* Al8Pt2Rh3Co (space group #8): DFT-LDA density of states within about 0.4 eV of the Fermi level 0.323 states/eV per atom
* Cu2YMg4 (space group #166): rMS-RPBEl density of states within about 0.4 eV of the Fermi level 0.375 states/eV per atom
* PdTeI (space group #131): HSE (remark: doubtful) density of states within about 0.4 eV of the Fermi level 0.220 states/eV per atom
* SnPd2Se3 (space group #164): OFR2 density of states within about 0.4 eV of the Fermi level 0.504 states/eV per atom
* Zr5P2Se4 (space group #12), lead on the zirconium site (site 1 of 3), 1 in 15: r²SCAN+SOC density of states within about 0.4 eV of the Fermi level 0.420 states/eV per atom
* B2 ZnYb, lithium on the zinc site, 1 in 16: HSE (remark: doubtful) density of states within about 0.4 eV of the Fermi level 0.557 states/eV per atom
* Co7Rh6Ir (space group #156), copper on the cobalt site (site 7 of 7), 14.3% Cu: HSE (remark: doubtful: the cell isn't fully relaxed) density of states within about 0.4 eV of the Fermi level 0.541 states/eV per atom, spin polarisation near the Fermi level -23.09 %, net spin moment of the cell 18.4 μB, largest spin moment on one atom 2.396 μB
* Ru2Ni2VSi3 (space group #115): BEEF-vdW density of states within about 0.4 eV of the Fermi level 0.628 states/eV per atom
* ordered Nb3Al0.5Ga0.5 (space group #200), neutral niobium monovacancy, 32-atom cell: r²SCAN density of states within about 0.4 eV of the Fermi level 1.057 states/eV per atom
* AlZnZr2 (space group #139), gallium on the aluminum site, 1 in 8: HSE density of states within about 0.4 eV of the Fermi level 0.597 states/eV per atom
* Pd3SrP (space group #6): HSE03 density of states within about 0.4 eV of the Fermi level 0.315 states/eV per atom
* Sn6MgCa (space group #123), neutral calcium monovacancy, 32-atom cell: GGA-PBEsol density of states within about 0.4 eV of the Fermi level 0.467 states/eV per atom
* TiMn2Sb (space group Fm-3m): AM05 (remark: doubtful) density of states within about 0.4 eV of the Fermi level 0.941 states/eV per atom, spin polarisation near the Fermi level -33.61 %, largest spin moment on one atom 2.762 μB
* ordered PtTiSi0.5Ge0.5 (space group #99): r²SCAN density of states within about 0.4 eV of the Fermi level 0.462 states/eV per atom
* LaIrSbO (space group P4/nmm), neutral Ir-on-La antisite, 32-atom cell: r²SCAN density of states within about 0.4 eV of the Fermi level 0.255 states/eV per atom
* Nb2ZrN3 (space group #187), neutral niobium-on-zirconium antisite defect, 48-atom cell: optB88-vdW density of states within about 0.4 eV of the Fermi level 0.304 states/eV per atom